Computed values

| crystal | symmetry | functional | remark | energy of mixing from NaGaTe2 and KGaTe2 in the R-3m structure [meV/atom] |
|---|---|---|---|---|
| KNa2Ga3Te6 | C2/m | r2SCAN | doubtful: the cell and its end members may not have kept one structure | 6.380 |